First-principles data

Re5Si3 (I4/mcm)
functional: DFT (r2SCAN)
atomic volume: 14 A^3/atom